Simulation summary

With LAK on r²SCAN geometries, we obtain for an In atom (bonded to 6 O; 3.64 Å from the defect) at interstitial H (charge +1; as a hydroxyl; nearest metals Ga at 2.4 Å, In at 2.6 Å, In at 2.9 Å, In at 3.1 Å and In at 3.3 Å) in amorphous In-Ga-Zn oxide (In:Ga:Zn = 10:1:1) (remark: such values missed their lab check, which had only other elements; a learned potential made the glass; includes a lasting rearrangement of the glass) a quadrupole coupling C_Q of ¹¹⁵In of 177 MHz.